α-quartz SiO₂ (P3₂21, No. 154), K–Al complex (Kᵢ–Al_Si), charge +1, spin 1/2, about C1 symmetry, nucleus: O with 2 Si at 1.61 to 1.63 Å, 4.84 Å from the atom with the most spin by HSE (remark: HSE06, which gave the structure, may spread the hole too far) → ¹⁷O principal hyperfine coupling constant (smallest in magnitude) -4.03 MHz, ¹⁷O HFC principal value Aii (second largest in magnitude) -4.19 MHz, principal component of A(¹⁷O) with the largest absolute value -11.9 MHz, core-polarization contribution to the ¹⁷O isotropic hyperfine coupling constant 1.95 MHz
α-Al2O3 (R-3c), Bi replacing Al, charge -1, spin 1/2, about C3 symmetry, nucleus: O with 3 Al at 1.80 to 1.91 Å, 2.6 Å from the atom with the most spin, mean of 3 alike by HSE → ¹⁷O principal hyperfine coupling constant (smallest in magnitude) -46.5 MHz, ¹⁷O HFC principal value Aii (second largest in magnitude) -46.5 MHz, principal component of A(¹⁷O) with the largest absolute value -68.0 MHz, core-polarization contribution to the ¹⁷O isotropic hyperfine coupling constant 5.02 MHz
HfO₂ (Pca2₁, No. 29), vacancy–Mg complex (VO–MgHf), charge +1, spin 1/2, on the O site with 3 Hf at a mean 2.10 Å, about C1 symmetry, nucleus: O with 2 Hf at 2.14 to 2.24 Å and 1 Mg at 2.24 Å, with the most spin by HSE (remark: this charge is never the stable one; the electron may be partly the host's own) → ¹⁷O principal hyperfine coupling constant (smallest in magnitude) 76.4 MHz, ¹⁷O HFC principal value Aii (second largest in magnitude) 77.8 MHz, principal component of A(¹⁷O) with the largest absolute value -297 MHz, core-polarization contribution to the ¹⁷O isotropic hyperfine coupling constant 106 MHz
baddeleyite (ZrO₂), substitutional Ag impurity at the Zr site (AgZr), charge +2, spin 1/2, about C1 symmetry, nucleus: O with 4 Zr at 2.16 to 2.28 Å, 2.54 Å from the atom with the most spin by HSE (remark: a lower, rearranged state exists) → ¹⁷O principal hyperfine coupling constant (smallest in magnitude) -1.39 MHz, ¹⁷O HFC principal value Aii (second largest in magnitude) -1.45 MHz, principal component of A(¹⁷O) with the largest absolute value -16.6 MHz, core-polarization contribution to the ¹⁷O isotropic hyperfine coupling constant 3.93 MHz
MgO (Fm-3m), Pd on Mg's site, charge -1, spin 1/2, about D4h symmetry, nucleus: O with 5 Mg at 1.99 to 2.12 Å and 1 Pd at 2.24 Å, 2.24 Å from the atom with the most spin, mean of 4 alike by HSE → ¹⁷O principal hyperfine coupling constant (smallest in magnitude) -35.8 MHz, ¹⁷O HFC principal value Aii (second largest in magnitude) -35.8 MHz, principal component of A(¹⁷O) with the largest absolute value -66.2 MHz, core-polarization contribution to the ¹⁷O isotropic hyperfine coupling constant 7.48 MHz
HfZrO₄ (Pc, No. 7), Si–Sc complex (SiHf–ScHf), polar orthorhombic phase, Hf and Zr in alternate (001) planes, charge 0, spin 1/2, about C1 symmetry, nucleus: O with 1 Si at 1.76 Å, 1 Zr at 2.50 Å and 1 Sc at 2.80 Å, with the most spin by HSE (remark: a lower, rearranged state exists) → ¹⁷O principal hyperfine coupling constant (smallest in magnitude) 64.1 MHz, ¹⁷O HFC principal value Aii (second largest in magnitude) 64.7 MHz, principal component of A(¹⁷O) with the largest absolute value -278 MHz, core-polarization contribution to the ¹⁷O isotropic hyperfine coupling constant 97.9 MHz